[r2SCAN+rVV10] C8H12N6NiO2S2 (space group P21/c): 3d orbital population per Ni atom (occupied states) = 8.2, VBM-referenced center of mass of the occupied Ni 3d partial DOS = -1.49 eV, 2p orbital population per C atom (occupied states) = 2.8, VBM-referenced center of mass of the occupied C 2p partial DOS = -5.23 eV, 2p orbital population per O atom (occupied states) = 4.9, VBM-referenced center of mass of the occupied O 2p partial DOS = -3.35 eV
[r2SCAN meta-GGA] Pt9Ti2Zr (space group #123): 4d orbital population per Zr atom (occupied states) = 2.9, occupied Zr 4d band centre relative to E_F = -4.36 eV, 3d orbital population per Ti atom (occupied states) = 2.7, occupied Ti 3d band centre relative to E_F = -3.57 eV, 5d orbital population per Pt atom (occupied states) = 9.0, occupied Pt 5d band centre relative to E_F = -4.19 eV